slab model of the monoclinic Hf₀.₅Zr₀.₅O₂ (100) surface (P21/c, free-standing, 6 cation layers), Hf planes alternating with Zr planes, HF coverage: 2 per 27 Å² cell on each face by r2SCAN+rVV10 (remark: not checked against measurements) -> surface stress f along the 5.21 Å cell axis (f > 0 for tension) -0.59 N/m, transverse surface stress (90° to the 5.21 Å cell axis, tensile > 0) 0.98 N/m, unsigned shear surface stress along the cell's 5.21 Å side 0.00 N/m